| formula | symmetry | system | method | remark | result |
|---|---|---|---|---|---|
| Zn2PS4 | No. 121 | - | mBEEF | - | density of states within about 0.2 eV of the Fermi level 0.483 states/eV per atom |
| ordered ZrSiTe0.5Se0.5 | No. 99 | - | LAK | - | density of states within about 0.2 eV of the Fermi level 0.126 states/eV per atom |
| TaWC | No. 8 | - | HISS | - | density of states within about 0.2 eV of the Fermi level 0.270 states/eV per atom |
| PtNi2Zn | No. 119 | - | HSE06 | - | density of states within about 0.2 eV of the Fermi level 0.270 states/eV per atom; spin polarisation near the Fermi level -28.60 %; largest spin moment on one atom 1.113 μB |
| ordered ZrTa0.5Nb0.5Ge | No. 71 | +3% (001) biaxial strain | r²SCAN+SOC | - | density of states within about 0.2 eV of the Fermi level 0.487 states/eV per atom; energy relative to the unstrained cell 30.99 meV/atom; mean in-plane stress, positive in tension 8.313 GPa |
| ordered HfS0.5SeTe0.5 | No. 156 | - | rVV10 | - | density of states within about 0.2 eV of the Fermi level 0.232 states/eV per atom; shear modulus (Hill average) 21.34 GPa; Young's modulus (Hill average) 53.01 GPa; elastic constant C11 101.3 GPa; elastic constant C12 21.23 GPa; elastic constant C13 12.40 GPa |
| Y2CuAu | No. 225 | in the unit cell of Y2CuGa | MS0 | - | density of states within about 0.2 eV of the Fermi level 0.530 states/eV per atom; mean Fermi velocity 4.915 10⁵ m/s |
| C54 TiSi2 | Fddd | - | r2SCAN | - | density of states within about 0.2 eV of the Fermi level 0.345 states/eV per atom |
| CdPdAu6 | No. 139 | - | r²SCAN+SOC | doubtful | density of states within about 0.2 eV of the Fermi level 0.299 states/eV per atom |
| A15 Nb3Si | - | -0.5% [110] uniaxial strain | HSE06 | doubtful: the cells may differ in a second way, such as a distortion that only some of them made, so their differences needn't come from the stated change | density of states within about 0.2 eV of the Fermi level 0.848 states/eV per atom; energy relative to the unstrained cell -3.225 meV/atom; uniaxial stress, positive in tension -0.214 GPa |
| Sc3Pd2Zn3Si | No. 189 | - | r2SCAN | doubtful | density of states within about 0.2 eV of the Fermi level 0.456 states/eV per atom |
| HfV2S4Se2 | No. 164 | - | LDA (VWN) | - | density of states within about 0.2 eV of the Fermi level 0.456 states/eV per atom; spin polarisation near the Fermi level 53.46 %; largest spin moment on one atom 1.001 μB |
| yttrium dialuminide | No. 191 | - | r²SCAN-L | doubtful | density of states within about 0.2 eV of the Fermi level 0.388 states/eV per atom |
| ordered Sn0.5Ge0.5 | No. 8 | - | optPBE-vdW | - | density of states within about 0.2 eV of the Fermi level 0.419 states/eV per atom; mean Fermi velocity 5.983 10⁵ m/s |
| Ti3TaAl2N2 | No. 156 | - | r²SCAN+SOC | - | density of states within about 0.2 eV of the Fermi level 0.408 states/eV per atom |
| Fe6SnGe | P4/mmm | - | HSE06 | - | density of states within about 0.2 eV of the Fermi level 0.325 states/eV per atom; spin polarisation near the Fermi level -33.84 %; largest spin moment on one atom 3.138 μB |
| Mg6PtAg | No. 139 | - | WC | - | density of states within about 0.2 eV of the Fermi level 0.287 states/eV per atom |
| InGaPBi | No. 17 | - | LDA | - | density of states within about 0.2 eV of the Fermi level 0.061 states/eV per atom |
| Nb2ZnC | P63/mmc | +2% biaxial strain in the (10-10) plane | r²SCAN+rVV10 | - | density of states within about 0.2 eV of the Fermi level 0.315 states/eV per atom; energy relative to the unstrained cell 10.26 meV/atom; mean in-plane stress, positive in tension 5.852 GPa |
| W2P | I4/mcm | - | HSE12s | - | density of states within about 0.2 eV of the Fermi level 0.552 states/eV per atom |
| Ru2PdAl3 | Cmmm | - | LAK | - | density of states within about 0.2 eV of the Fermi level 0.191 states/eV per atom |
| PdCu2 | No. 12 | +1.2% [100] uniaxial strain | PBEsol | - | density of states within about 0.2 eV of the Fermi level 0.367 states/eV per atom; energy relative to the unstrained cell 0.635 meV/atom; uniaxial stress, positive in tension 1.297 GPa |
| Au3Cu5 | Cmmm | - | r2SCAN | - | density of states within about 0.2 eV of the Fermi level 0.286 states/eV per atom |
| Ta4W | No. 166 | - | optB86b-vdW | - | density of states within about 0.2 eV of the Fermi level 1.060 states/eV per atom |